Relaxed structures from a DFT study of an O vacancy near the interface of amorphous SiO2 on β-Ga2O3(-201)

They can include metastable forms and reference structures, such as a clean host or a free molecule. Learned potentials proposed many of the starting structures, and made any amorphous part.

A reaction's end (Ga60H2O155Si33), relaxed in r2SCAN:
250
Lattice="10.5862 0 0 0.3246 10.5813 0 0 0 27.0751" pbc="T T T"
Ga 4.105 6.836 0.286
Ga 7.998 0.599 0.377
Ga 10.264 2.897 0.656
Ga 1.762 4.767 0.699
O 9.787 1.111 0.845
O 3.516 5.17 0.842
O 5.824 7.179 0.898
O 8.051 9.4 0.9
O 1.43 3.029 1.124
O 8.974 6.551 1.066
O 2.084 0.335 1.214
Ga 6.377 8.843 1.328
O 10.773 8.891 1.27
O 6.945 1.646 1.418
O 3.039 8.002 1.375
O 4.121 2.384 1.484
O 6.296 4.48 1.467
O 5.138 10.118 1.527
O 9.07 3.869 1.585
O 0.834 5.98 1.699
Ga 4.559 4.094 2.224
Ga 0.152 0.079 2.286
Ga 7.443 3.242 2.319
Ga 6.582 6.111 2.334
Ga 9.037 8.454 2.272
Ga 5.321 1.216 2.35
Ga 2.478 2.095 2.411
Ga 1.488 7.549 2.433
Ga 3.528 9.611 2.417
Ga 9.692 5.465 2.555
O 7.199 7.997 2.979
O 0.791 1.523 3.321
O 1.711 9.316 3.333
O 9.526 10.05 3.269
O 2.979 3.682 3.406
O 5.077 5.681 3.393
O 10.037 7.285 3.428
O 3.488 0.746 3.466
O 5.784 2.875 3.467
O 7.95 5.311 3.46
O 6.367 0.097 3.645
O 8.534 2.273 3.664
O 10.718 4.377 3.744
O 4.538 8.538 3.678
O 2.32 6.537 3.797
Ga 8.036 0.599 4.182
Ga 10.229 2.679 4.214
Ga 1.844 4.819 4.246
Ga 4.046 6.874 4.275
Ga 6.196 9.041 4.269
Ga 1.53 9.422 5.232
Ga 3.402 0.936 5.312
Ga 5.585 3.079 5.276
Ga 7.762 5.223 5.304
Ga 9.923 7.321 5.296
O 5.085 1.406 5.884
O 7.274 3.55 5.879
O 9.452 5.648 5.903
O 1.017 7.771 5.863
O 3.205 9.838 5.854
O 0.037 0.036 6.019
O 6.567 6.417 6.025
O 8.71 8.511 6
O 7.879 0.713 6.061
O 2.242 2.141 6.085
O 10.081 2.809 6.086
O 4.425 4.256 6.083
O 1.668 4.915 6.108
O 3.839 7.03 6.115
O 6.005 9.163 6.091
Ga 6.085 0.358 7.13
Ga 0.682 1.558 7.094
Ga 8.289 2.456 7.088
Ga 2.882 3.668 7.121
Ga 10.494 4.544 7.117
Ga 5.041 5.789 7.109
Ga 2.068 6.667 7.091
Ga 7.186 7.921 7.113
Ga 4.22 8.798 7.125
Ga 9.374 10.038 7.05
O 9.481 1.218 8.105
O 3.263 5.414 8.122
O 0.524 6.079 8.142
O 5.434 7.546 8.102
O 2.668 8.198 8.12
O 7.6 9.675 8.091
O 4.843 10.352 8.122
O 6.764 1.873 8.185
O 1.089 3.313 8.163
O 8.939 3.945 8.189
O 1.683 0.483 8.328
O 6.083 4.719 8.329
O 8.23 6.81 8.304
O 10.39 8.947 8.262
O 3.904 2.612 8.379
Ga 9.92 7.273 8.843
Ga 7.759 5.143 8.928
Ga 1.493 9.388 8.867
Ga 3.361 0.943 8.969
Ga 5.581 3.061 8.976
Ga 9.311 1.353 9.954
Ga 0.926 3.43 10.036
Ga 3.107 5.535 9.973
Ga 5.249 7.671 9.964
Ga 7.402 9.827 9.96
O 6.971 8.096 10.415
O 9.124 10.257 10.423
O 4.798 5.97 10.482
O 0.385 1.779 10.588
O 2.605 3.889 10.612
O 9.789 7.301 10.7
O 4.156 8.928 10.668
O 1.285 9.425 10.704
O 5.958 0.384 10.828
O 3.122 1.149 10.78
O 5.58 3.238 10.832
O 7.635 5.191 10.807
O 2.004 6.781 10.76
O 10.333 4.579 10.939
O 8.289 2.305 11.313
Ga 7.948 7.041 11.629
Ga 10.192 9.178 11.626
Ga 0.479 6.189 11.691
Ga 2.671 8.381 11.738
Ga 5.718 4.918 11.819
Ga 1.459 0.705 11.901
Ga 4.639 10.458 11.932
Ga 6.395 1.86 12.008
Ga 3.517 2.806 11.991
Ga 8.766 4.142 12.006
O 8.62 8.653 12.475
O 6.331 6.488 12.631
O 10.357 0.176 12.657
O 2.915 10.012 12.688
O 4.718 1.59 12.782
O 4.169 4.415 12.845
O 1.903 2.31 12.916
O 0.645 7.848 12.851
Ga 9.103 1.409 12.998
O 1.387 5.16 13.011
O 8.898 5.922 12.988
O 3.619 7.3 12.996
O 6.828 3.679 13.23
O 5.675 9.379 13.153
O 7.444 0.758 13.381
O 9.653 3.118 13.398
Ga 7.446 9.522 13.545
Ga 3.067 5.696 13.569
Ga 0.832 3.538 13.745
Ga 5.348 7.655 13.707
Si 8.33 6.557 14.456
Si 0.5 7.854 14.488
O 7.351 7.871 14.537
H 4.72 0.903 14.882
Si 6.726 3.9 14.893
O 0.782 9.365 14.964
O 1.648 6.857 15.062
O 9.729 7.163 15.073
O 7.597 5.279 15.198
O 4.836 7.238 15.397
O 9.276 0.544 15.537
O 0.83 4.161 15.467
H 4.868 0.659 15.568
O 7.428 2.588 15.6
O 3.236 5.174 15.557
Si 1.595 5.479 15.946
Si 0.488 10.526 16.049
O 1.212 1.193 16.194
Si 4.391 4.102 16.219
O 3.345 2.848 16.324
Si 8.074 1.317 16.371
Si 4.864 8.022 16.764
O 3.906 9.351 16.837
O 6.925 0.307 16.904
O 6.391 8.468 17.148
Si 2.207 2.066 17.183
O 1.056 5.917 17.377
O 0.489 9.707 17.435
O 8.925 1.777 17.655
O 4.695 4.587 17.768
O 4.273 7.12 17.994
Si 6.777 9.771 18.011
O 3.105 1.103 18.097
O 8.11 4.174 18.179
O 1.381 2.988 18.252
Si 3.834 10.151 18.256
Si 0.261 6.288 18.741
O 9.222 6.427 18.699
Si 8.49 2.755 18.843
Si 4.954 5.879 18.757
O 6.544 6.186 18.836
O 5.383 10.145 18.811
Si 1.006 9.28 18.91
O 8.005 9.494 19.039
Si 7.961 5.493 19.108
O 2.588 9.548 19.125
O 0.808 7.712 19.216
O 7.136 2.196 19.551
Si 0.704 3.463 19.663
O 0.633 5.08 19.736
O 9.789 2.859 19.794
O 10.56 10.107 19.858
O 4.351 5.791 20.264
Si 9.018 9.779 20.281
O 7.963 4.984 20.646
Si 6.98 1.558 21.044
O 1.483 3.029 20.991
O 8.117 0.433 21.125
O 5.517 0.903 21.263
O 9.124 8.534 21.314
O 3.347 10.278 21.721
Si 4.43 5.558 21.891
Si 7.351 4.351 22.014
O 7.383 2.732 22.073
O 5.781 4.708 22.146
Si 4.174 0.807 22.163
O 3.575 2.285 22.21
Si 2.364 3.324 22.31
O 3.062 4.782 22.308
O 0.908 8.782 22.535
Si 9.848 8.65 22.77
Si 2.188 9.774 22.809
O 4.54 6.855 22.872
O 8.309 4.911 23.179
O 1.209 0.581 23.284
O 9.305 10.005 23.497
O 9.339 7.346 23.587
O 4.606 0.479 23.686
O 1.466 3.096 23.671
O 3.083 9.18 24.013
Si 8.286 6.217 24.133
O 6.74 6.616 24.225
Si 0.945 1.723 24.373
Si 5.227 7.152 24.352
O 5.54 8.73 24.646
Si 4.427 9.872 24.64
O 9.956 1.597 24.742
Si 9.015 0.245 24.89
O 8.714 5.812 25.621
O 4.285 6.646 25.554
O 7.696 0.736 25.654
O 1.711 1.433 25.789
O 9.923 9.693 25.915
O 4.099 10.452 26.118
O 0.245 7.228 26.316
O 1.805 9.384 26.317
Si 2.277 0.17 26.657
O 10.71 4.634 26.717
Si 0.38 8.781 26.694
Si 9.792 6.045 26.778

A reaction's end (Ga60H2O155Si33), relaxed in r2SCAN:
250
Lattice="10.5862 0 0 0.3246 10.5813 0 0 0 27.0751" pbc="T T T"
Ga 4.1 6.829 0.289
Ga 7.992 0.597 0.375
Ga 10.259 2.894 0.657
Ga 1.757 4.764 0.703
O 9.782 1.109 0.842
O 3.51 5.166 0.851
O 5.819 7.176 0.899
O 8.045 9.399 0.902
O 1.425 3.026 1.125
O 8.969 6.547 1.065
O 2.076 0.334 1.215
Ga 6.372 8.84 1.329
O 10.767 8.889 1.271
O 6.941 1.644 1.418
O 3.033 8 1.375
O 4.116 2.381 1.487
O 6.291 4.478 1.469
O 5.133 10.116 1.529
O 9.065 3.866 1.587
O 0.829 5.979 1.7
Ga 4.555 4.091 2.228
Ga 0.148 0.078 2.286
Ga 7.439 3.239 2.321
Ga 6.577 6.108 2.337
Ga 9.032 8.455 2.275
Ga 5.317 1.214 2.352
Ga 2.474 2.093 2.414
Ga 1.484 7.546 2.434
Ga 3.523 9.609 2.418
Ga 9.688 5.464 2.556
O 7.194 7.995 2.98
O 0.786 1.521 3.322
O 1.707 9.314 3.334
O 9.522 10.05 3.271
O 2.975 3.679 3.41
O 5.074 5.679 3.397
O 10.032 7.284 3.429
O 3.483 0.744 3.469
O 5.781 2.873 3.47
O 7.946 5.311 3.462
O 6.363 0.096 3.647
O 8.53 2.272 3.666
O 10.714 4.376 3.746
O 4.534 8.537 3.68
O 2.316 6.535 3.798
Ga 8.032 0.599 4.184
Ga 10.225 2.678 4.216
Ga 1.84 4.817 4.248
Ga 4.042 6.872 4.277
Ga 6.191 9.04 4.27
Ga 1.528 9.423 5.233
Ga 3.399 0.936 5.314
Ga 5.583 3.079 5.278
Ga 7.76 5.223 5.306
Ga 9.921 7.322 5.297
O 5.082 1.406 5.887
O 7.271 3.551 5.881
O 9.45 5.649 5.905
O 1.015 7.771 5.864
O 3.203 9.838 5.857
O 0.036 0.037 6.021
O 6.565 6.417 6.028
O 8.708 8.511 6.002
O 7.877 0.714 6.063
O 2.24 2.142 6.087
O 10.079 2.81 6.087
O 4.423 4.256 6.086
O 1.665 4.916 6.11
O 3.836 7.03 6.117
O 6.002 9.163 6.093
Ga 6.083 0.358 7.133
Ga 0.682 1.559 7.098
Ga 8.288 2.457 7.09
Ga 2.88 3.668 7.124
Ga 10.492 4.544 7.119
Ga 5.039 5.789 7.112
Ga 2.067 6.667 7.093
Ga 7.183 7.922 7.115
Ga 4.218 8.799 7.128
Ga 9.373 10.04 7.052
O 9.481 1.22 8.106
O 3.261 5.414 8.124
O 0.523 6.08 8.143
O 5.431 7.547 8.104
O 2.667 8.199 8.123
O 7.599 9.677 8.094
O 4.843 10.352 8.127
O 6.763 1.873 8.188
O 1.088 3.314 8.165
O 8.938 3.946 8.19
O 1.684 0.486 8.332
O 6.082 4.718 8.332
O 8.228 6.811 8.306
O 10.39 8.949 8.263
O 3.903 2.612 8.382
Ga 9.919 7.275 8.843
Ga 7.758 5.144 8.928
Ga 1.492 9.39 8.867
Ga 3.363 0.942 8.977
Ga 5.58 3.061 8.979
Ga 9.312 1.357 9.955
Ga 0.929 3.433 10.039
Ga 3.107 5.536 9.975
Ga 5.248 7.676 9.967
Ga 7.401 9.832 9.964
O 6.971 8.099 10.415
O 9.125 10.26 10.421
O 4.798 5.973 10.481
O 0.386 1.781 10.589
O 2.606 3.891 10.616
O 9.789 7.306 10.7
O 4.162 8.933 10.681
O 1.287 9.428 10.705
O 5.959 0.382 10.844
O 3.128 1.153 10.79
O 5.577 3.236 10.835
O 7.633 5.194 10.807
O 2.006 6.783 10.764
O 10.332 4.582 10.939
O 8.289 2.307 11.314
Ga 7.949 7.046 11.628
Ga 10.193 9.183 11.625
Ga 0.476 6.192 11.69
Ga 2.671 8.386 11.74
Ga 5.723 4.923 11.814
Ga 1.461 0.709 11.903
Ga 6.393 1.861 12.017
Ga 3.525 2.804 11.997
Ga 8.764 4.145 12.007
Ga 4.64 10.465 11.959
O 8.618 8.661 12.472
O 6.333 6.495 12.628
O 10.358 0.18 12.656
O 2.911 10.014 12.694
O 4.723 1.593 12.807
O 4.175 4.419 12.843
O 0.647 7.853 12.849
O 1.905 2.314 12.916
Ga 9.105 1.413 12.999
O 1.385 5.165 13.011
O 8.903 5.93 12.985
O 3.621 7.306 13
O 6.837 3.693 13.22
O 5.669 9.393 13.191
O 7.448 0.763 13.388
O 9.655 3.122 13.398
Ga 3.068 5.697 13.557
Ga 7.449 9.527 13.55
Ga 0.833 3.539 13.743
Ga 5.351 7.656 13.708
Si 8.339 6.564 14.455
Si 0.507 7.861 14.487
O 7.36 7.876 14.538
Si 6.731 3.914 14.883
O 0.788 9.373 14.96
O 1.654 6.864 15.061
O 9.737 7.169 15.074
O 7.607 5.287 15.195
O 4.855 7.223 15.4
O 9.28 0.553 15.522
O 0.838 4.161 15.467
O 3.236 5.17 15.538
O 7.431 2.601 15.586
Si 1.6 5.482 15.938
Si 0.497 10.544 16.033
O 1.216 1.219 16.156
Si 4.41 4.119 16.193
O 3.394 2.836 16.311
Si 8.072 1.325 16.351
Si 4.885 8.032 16.753
O 3.937 9.37 16.801
O 6.904 0.322 16.861
O 6.412 8.475 17.143
Si 2.219 2.078 17.151
O 1.069 5.916 17.373
O 0.511 9.74 17.427
O 8.918 1.771 17.642
O 4.714 4.635 17.729
O 4.288 7.157 17.998
Si 6.785 9.792 17.99
O 3.08 1.092 18.07
O 1.401 3.007 18.224
O 8.095 4.165 18.175
Si 3.844 10.152 18.229
Si 0.273 6.286 18.735
O 9.234 6.409 18.693
Si 8.495 2.749 18.835
Si 4.962 5.906 18.751
O 6.554 6.196 18.845
O 5.391 10.165 18.791
Si 1.021 9.287 18.896
O 8.022 9.532 19.016
Si 7.966 5.486 19.105
O 2.609 9.531 19.103
O 0.806 7.72 19.196
H 4.554 2.918 19.401
O 7.152 2.177 19.552
Si 0.726 3.464 19.643
O 0.658 5.082 19.733
O 9.808 2.863 19.765
O 10.578 10.111 19.852
H 4.253 2.953 20.075
O 4.35 5.821 20.256
Si 9.033 9.789 20.268
O 7.976 4.972 20.642
Si 6.986 1.546 21.048
O 1.503 3.008 20.968
O 8.136 0.433 21.129
O 5.53 0.877 21.283
O 9.13 8.536 21.296
O 3.353 10.256 21.728
Si 4.428 5.557 21.878
Si 7.351 4.345 22.007
O 7.378 2.727 22.073
O 5.784 4.712 22.125
Si 4.182 0.78 22.178
O 3.568 2.253 22.245
Si 2.363 3.305 22.303
O 3.069 4.759 22.284
O 0.904 8.772 22.535
Si 9.842 8.645 22.759
Si 2.187 9.759 22.813
O 4.527 6.84 22.878
O 8.305 4.902 23.176
O 1.21 0.569 23.283
O 9.298 9.995 23.493
O 9.325 7.34 23.572
O 4.617 0.448 23.697
O 1.449 3.088 23.654
O 3.077 9.165 24.021
Si 8.278 6.21 24.128
O 6.73 6.598 24.224
Si 0.94 1.715 24.367
Si 5.216 7.13 24.359
O 9.952 1.584 24.737
O 5.528 8.704 24.671
Si 4.422 9.851 24.653
Si 9.008 0.235 24.887
O 8.713 5.812 25.616
O 4.275 6.617 25.559
O 7.69 0.731 25.651
O 1.71 1.434 25.784
O 9.91 9.682 25.914
O 4.091 10.444 26.125
O 0.243 7.223 26.317
O 1.793 9.388 26.317
Si 2.268 0.171 26.658
O 10.705 4.631 26.719
Si 0.371 8.778 26.695
Si 9.787 6.042 26.777

A reaction's end (Ga60H2O155Si33), relaxed in r2SCAN:
250
Lattice="10.5862 0 0 0.3246 10.5813 0 0 0 27.0751" pbc="T T T"
Ga 4.114 6.88 0.331
Ga 8.022 0.595 0.414
Ga 10.296 2.88 0.644
Ga 1.78 4.777 0.666
O 3.54 5.181 0.804
O 9.812 1.099 0.857
O 5.857 7.185 0.899
O 8.085 9.389 0.902
O 1.466 3.034 1.093
O 8.964 6.512 1.06
O 2.095 0.301 1.245
Ga 6.407 8.848 1.335
O 10.766 8.871 1.269
O 6.972 1.65 1.434
O 6.333 4.477 1.447
O 3.07 8.008 1.434
O 4.152 2.386 1.47
O 5.163 10.121 1.518
O 9.109 3.851 1.583
O 0.865 5.989 1.675
Ga 4.592 4.102 2.197
Ga 0.194 0.074 2.292
Ga 7.477 3.248 2.322
Ga 6.634 6.106 2.309
Ga 9.066 8.464 2.29
Ga 5.345 1.221 2.35
Ga 2.511 2.107 2.398
Ga 1.5 7.548 2.448
Ga 3.564 9.615 2.443
Ga 9.734 5.457 2.533
O 7.244 7.995 2.982
O 0.834 1.535 3.304
O 1.739 9.319 3.342
O 9.564 10.056 3.271
O 3.02 3.691 3.382
O 7.994 5.305 3.444
O 5.116 5.688 3.361
O 10.089 7.284 3.415
O 3.535 0.756 3.461
O 5.82 2.884 3.458
O 6.407 0.096 3.635
O 8.575 2.282 3.662
O 0.179 4.384 3.727
O 4.588 8.546 3.687
O 2.36 6.537 3.795
Ga 8.072 0.61 4.171
Ga 10.274 2.687 4.196
Ga 1.891 4.818 4.237
Ga 4.09 6.873 4.257
Ga 6.249 9.039 4.269
Ga 1.605 9.426 5.235
Ga 3.478 0.944 5.308
Ga 5.652 3.091 5.266
Ga 7.832 5.234 5.289
Ga 9.999 7.325 5.286
O 3.282 9.846 5.847
O 5.161 1.414 5.874
O 7.343 3.562 5.861
O 9.523 5.654 5.885
O 1.09 7.775 5.858
O 0.118 0.053 5.995
O 7.95 0.725 6.046
O 6.644 6.434 6.007
O 8.789 8.526 5.975
O 2.323 2.158 6.064
O 10.16 2.821 6.065
O 4.497 4.27 6.068
O 1.742 4.92 6.097
O 3.913 7.037 6.1
O 6.08 9.175 6.087
Ga 9.46 10.05 7.02
Ga 6.165 0.373 7.124
Ga 0.773 1.569 7.068
Ga 8.369 2.469 7.06
Ga 2.962 3.678 7.114
Ga 10.578 4.551 7.099
Ga 5.117 5.804 7.092
Ga 2.153 6.673 7.082
Ga 7.269 7.937 7.095
Ga 4.304 8.811 7.117
O 9.58 1.225 8.058
O 1.181 3.321 8.148
O 3.348 5.423 8.115
O 0.608 6.087 8.117
O 5.521 7.559 8.089
O 2.758 8.208 8.103
O 7.694 9.691 8.071
O 4.928 10.364 8.115
O 6.85 1.888 8.164
O 9.025 3.954 8.153
O 10.49 8.971 8.232
O 1.78 0.504 8.311
O 6.17 4.735 8.297
O 8.329 6.838 8.273
O 3.993 2.62 8.365
Ga 10.023 7.296 8.812
Ga 1.594 9.406 8.847
Ga 5.67 3.081 8.95
Ga 7.852 5.166 8.871
Ga 3.455 0.954 8.977
Ga 9.452 1.347 9.889
Ga 7.518 9.841 9.938
Ga 1.059 3.436 10.023
Ga 3.21 5.55 9.972
Ga 5.355 7.692 9.952
O 7.08 8.115 10.397
O 9.245 10.262 10.393
O 4.909 5.986 10.461
O 0.507 1.786 10.576
O 2.736 3.894 10.61
O 7.759 5.231 10.735
O 2.106 6.807 10.723
O 9.923 7.343 10.664
O 4.276 8.945 10.674
O 1.416 9.458 10.681
O 6.05 0.38 10.794
O 3.237 1.164 10.792
O 5.687 3.259 10.806
O 10.466 4.598 10.897
O 8.404 2.293 11.177
Ga 8.085 7.057 11.574
Ga 10.322 9.192 11.588
Ga 0.588 6.207 11.678
Ga 2.785 8.385 11.733
Ga 5.832 4.94 11.782
Ga 1.589 0.715 11.901
Ga 6.515 1.855 11.929
Ga 8.864 4.146 11.909
Ga 3.643 2.829 12.019
Ga 4.761 10.463 11.957
O 8.755 8.663 12.456
O 10.482 0.175 12.639
O 6.494 6.473 12.611
O 3.038 10.017 12.694
Ga 9.212 1.417 12.829
O 4.866 1.609 12.78
O 0.841 7.913 12.815
O 2.026 2.332 12.937
O 4.32 4.436 12.874
O 9.126 5.99 12.88
O 7.174 3.708 13.036
O 1.566 5.189 12.961
O 3.771 7.288 12.955
O 5.801 9.38 13.194
O 7.576 0.759 13.281
O 9.772 3.1 13.266
Ga 7.585 9.524 13.534
Ga 3.215 5.717 13.635
Ga 0.906 3.594 13.659
Ga 5.502 7.625 13.698
Si 8.573 6.596 14.369
Si 0.697 7.933 14.447
O 7.491 7.832 14.514
Si 7.173 3.916 14.696
O 1.802 6.887 15.041
O 9.912 7.271 15.001
O 0.9 9.438 14.983
H 5.809 4.221 15.098
O 8.065 5.23 15.1
O 0.592 4.335 15.299
O 4.846 7.127 15.339
O 7.619 2.538 15.47
O 9.092 0.278 15.692
O 3.088 5.03 15.738
Si 1.458 5.516 15.911
H 4.549 2.925 16.195
Si 10.887 10.318 16.196
Si 7.979 1.26 16.396
O 0.848 1.043 16.624
Si 4.79 7.961 16.686
O 3.823 9.293 16.718
Si 3.683 3.908 16.825
O 6.704 0.374 16.889
O 6.304 8.456 17.063
O 2.237 3.295 17.217
O 0.838 6.024 17.292
O 10.826 9.276 17.425
O 8.719 1.774 17.74
Si 1.726 1.862 17.724
O 4.143 7.122 17.939
O 3.094 1.056 17.974
Si 6.629 9.76 17.954
O 4.389 4.567 18.123
Si 3.708 10.066 18.149
O 7.825 4.179 18.205
Si 10.686 6.181 18.721
O 9.065 6.376 18.744
O 5.226 10.031 18.776
Si 8.149 2.752 18.879
Si 4.757 5.968 18.878
O 6.354 6.242 18.876
Si 0.836 9.082 18.923
O 2.404 9.509 18.975
O 7.864 9.487 18.976
O 0.962 2.173 19.102
Si 7.753 5.506 19.139
O 0.716 7.528 19.372
O 6.772 2.18 19.52
O 0.464 4.823 19.504
O 10.406 9.999 19.815
O 9.284 2.901 20.017
Si 0.258 3.306 20.02
Si 8.842 9.772 20.244
O 4.165 6.008 20.384
O 7.724 5.036 20.686
O 7.913 0.451 21.04
Si 6.732 1.546 21.023
O 5.28 0.885 21.278
O 8.917 8.563 21.326
O 0.826 3.31 21.512
O 3.116 10.274 21.662
O 3.199 2.327 21.892
O 7.141 2.728 22.048
Si 7.132 4.351 22.036
Si 4.25 5.626 21.972
Si 3.873 0.88 22.074
O 5.566 4.715 22.189
Si 2.133 3.406 22.45
O 2.891 4.832 22.389
O 0.729 8.809 22.526
Si 9.672 8.669 22.766
Si 2.001 9.801 22.8
O 4.41 6.909 22.939
O 8.09 4.905 23.205
O 1.057 0.628 23.281
O 9.155 10.029 23.505
O 9.209 7.34 23.571
O 4.214 0.696 23.651
O 1.552 3.078 23.945
O 2.919 9.232 23.999
Si 8.162 6.219 24.149
O 6.65 6.716 24.303
Si 5.152 7.3 24.352
O 5.453 8.907 24.404
Si 0.873 1.698 24.463
Si 4.272 9.971 24.56
O 9.866 1.632 24.775
Si 8.957 0.252 24.904
O 8.656 5.769 25.605
O 4.236 6.891 25.6
O 7.649 0.692 25.706
O 1.585 1.305 25.868
O 9.988 9.72 25.871
O 4.063 10.437 26.099
O 10.753 7.214 26.279
O 1.837 9.261 26.391
Si 2.253 0.082 26.697
O 10.703 4.627 26.7
Si 0.36 8.749 26.691
Si 9.747 6.012 26.752
